* platinum(II,IV) oxide (Pt3O4) in Pm-3n, (111) slab, 8.1 Å film: HSE06 density of states N(E) averaged over approximately E_F ± 0.2 eV 0.552 states/eV per atom
* Cu2Al3 in P-3m1, (11-20) surface, 4.1 Å film: r2SCAN density of states N(E) averaged over approximately E_F ± 0.2 eV 0.308 states/eV per atom
* CuPd2Fe(110) surface in P4/mmm, 7.7 Å film: PBEsol density of states N(E) averaged over approximately E_F ± 0.2 eV 0.773 states/eV per atom, max. atomic spin moment m_s 3.181 Bohr magnetons
* RuNb3, (010)-cut slab, about 9 Å thick ({110} on the underlying cubic axes), with Mo for the outermost Nb: SG4 (remark: doubtful) density of states N(E) averaged over approximately E_F ± 0.2 eV 1.039 states/eV per atom